1. PtSSe in #156: r2SCAN+rVV10 mean atomic volume 20.0 Å³/atom